First-principles data

When the gas-phase dissociative electron attachment e⁻ + BCl2(OiPr) → BCl2 + OiPr⁻ is calculated with r2SCAN-D4//ωB97X-D3(BJ) (remark: not checked against measurements), the thermochemical onset at 0 K is 3.87 eV.
When an O atom (bonded to 2 In and 2 Ga; 3.00 Å from the defect) at an O vacancy (charge 0; the missing O was bonded to 1 In, 1 Ga and 1 Zn; nearest metals In at 1.4 Å, Ga at 1.6 Å, Zn at 2.3 Å, Zn at 2.8 Å and Zn at 3.0 Å) in amorphous InGaZnO$_4$ is calculated with HSE06 on r2SCAN geometries (remark: such values missed their lab check; a learned potential made the glass), the ¹⁷O quadrupolar coupling constant C_Q is 2.33 MHz.
We ran r2SCAN on a Zn atom (bonded to 4 O; 3.94 Å from the defect) at an O vacancy (charge 0; the missing O was bonded to 2 In and 2 Ga; nearest metals Ga at 1.5 Å, Ga at 1.9 Å, In at 2.4 Å, In at 2.5 Å and Zn at 3.5 Å) in amorphous mixed oxide of indium, gallium and zinc in the atomic proportions 4:2:3 (remark: such values missed their lab check; a learned potential made the glass; it may ionize in a larger cell) and found that its C_Q (e²qQ/h) of ⁶⁷Zn is 21.8 MHz and its EFG tensor asymmetry is 0.63.
We ran ωB97M-V//r2SCAN+rVV10 on 2,2,6,6-tetramethyl-3,5-heptanedione (enol) adsorbed on dried amorphous SiO2, with strained, exposed Si and 1.4 free OH per nm² (intact molecule, surface coverage 0.34 nm^-2) (remark: the same calculation in r2SCAN+rVV10 missed its lab check; one small patch, and a learned potential made the glass; the surface is metastable, as it has a lower form) and found that its adsorption energy (negative if bound) is -2.01 eV.
When SF6 adsorbed on β-Si3N4(0001) with 6.0 OH and 6.0 NH per nm² (coverage 0.67 per nm², intact) is calculated with rev-vdW-DF2//r2SCAN+rVV10 (remark: not checked against measurements; the surface is metastable, as it has a lower form), the adsorption energy (negative if bound) is -0.19 eV.
We ran r2SCAN+rVV10 on Ti-site S in free-standing TiS$_3$ single layer (remark: not checked against measurements) and found that its formation energy when neutral (from α-S and hcp Ti) is 6.49 eV, its defect formation energy in the neutral charge state, Ti-rich limit is 7.98 eV and its defect formation energy in the neutral charge state, S-rich limit is 2.02 eV.
We ran LC-ωPBE-D3(BJ)/SMD//B3LYP-D4 with no outer waters on the aqueous conversion of [In(C6H4N3)(H2O)6]²⁺ (pentagonal bipyramidal, singlet, ligand bound by 1 ring N) to [In(C6H5N3)(OH)(H2O)4]²⁺ (octahedral, singlet, ligand bound by 1 ring N, protonated at ring N) (balanced by liquid water; ligand, in any protonation state: benzotriazole) (remark: not checked against measurements) and found that its ΔG° at 25 °C is -32.1 kJ/mol.
When the band of the O-H stretch of weakly hydrogen-bonded OH bonded to two Al (one mode per cell) at the reacting site after the step O-H* + O-HfCl3* → (O)2HfCl2* + HCl (earlier: HfCl4 binds at O-H and loses Cl as HCl) on hydroxylated α-Al$_2$O$_3$(0001) with a bridging OH density of 15.3 nm⁻² (1.4 nm² surface cell) is calculated with r2SCAN+rVV10 (remark: such values missed their lab check in r2SCAN+rVV10; the product may have lower forms), the harm. freq. is 3608 1/cm and the harmonic vibrational frequency upon H-to-D isotopic substitution is 2628 1/cm.
When an Au substitutional on Hf in baddeleyite-type HfO$_2$ (lowest formation energy configuration for each q) is calculated with DD-r2SCAN (remark: not checked against measurements), the relaxation volume in charge state -1 with the Fermi level at the valence band maximum is 4.3 Å³, the relaxation volume ΔV$_{rel}$ of the -1 charge state, Fermi energy at the conduction band edge is 3.0 Å³, the formation energy shift per percent of tensile biaxial (001) strain, q = -1, at E$_F$ = E$_V$ is -150 meV/% and the slope of defect formation energy vs. tensile strain, uniaxial stress along [100], charge -1, Fermi level at the valence band edge is -29 meV/%.
We ran ωB97M-V//ωB97X-D3(BJ) on the Si⁻ + I dissociation channel of gas-phase SiI⁻ (remark: not checked against measurements) and found that its fragmentation energy at 0 K is 3.13 eV.
We ran r2SCAN+rVV10//rev-vdW-DF2 on the reaction Sc(CH3NCH2)* → Sc* + CH3NCH2* on Al/Sc-terminated Al3Sc(111) (remark: this method puts whole depositions too far uphill) and found that its ΔE of reaction with adsorbates at infinite separation is 0.44 eV.
We ran r2SCAN+rVV10 on Ir single atom + 21.8° 5/7 tilt GB (N-N bonds) in free-standing h-BN monolayer (at the highest point of the minimum-energy path through the sheet) (remark: the highest hop lies on one face, not in the crossing) and found that its signed height from the midplane of the layer, positive above is 1.89 Å, its Bader effective charge of Ir, positive for electron loss is 0.13 e, its Ir magnetic moment (Hirshfeld) is 0.66 μB, its net magnetic moment (spin) is 1 μB, its distance of closest approach between Ir and N atoms is 1.97 Å and its distance of closest approach between Ir and B atoms is 2.35 Å.